Task: estimate the rev-vdW-DF2 result for dmap adsorbed on Ni/Si-terminated NiSi(111) precovered with 10.4 O per nm² (1.54 nm² cell, dmap: 1-dimethylamino-2-propoxide) (remark: the surface itself rearranges; the layer rearranges into a lower form than its reference; the layer has a lower arrangement that the search missed; may include a further rebuilding of the surface).
Answer: nearest surface Si distance from adsorbate O 1.82 Å, nearest surface Si distance from adsorbate N 2.00 Å, longest carbon-carbon bond length in the adsorbate 1.53 Å, C–O bond distance in the adsorbate 1.49 Å and d_max(C-N) within the adsorbate 1.50 Å